r2SCAN run on V3Re3Os2B4 in Pm finished: net spin moment = 0.00 μ_B/atom
PBE run on Hf2RhPd2Si2 in Pbam finished: net spin moment = 0.05 μ_B/atom
r2SCAN run on FeVN2 in P63/mmc finished: net spin moment = 0.69 μ_B/atom
r2SCAN run on AuCd-type MoIr finished: net spin moment = 0.00 μ_B/atom
r2SCAN run on ZrFe4As2 in P42/mnm finished: net spin moment = 1.41 μ_B/atom
HSE06 run on KSc(SO4)2 in P-3m1 finished: net spin moment = 0.00 μ_B/atom
HSE06 run on RbSc3O5 in P-6m2 finished: net spin moment = 0.00 μ_B/atom
r2SCAN run on Ca2Fe2RuO8 in C2 (remark: the magnetic order is undecided) finished: net spin moment = 0.15 μ_B/atom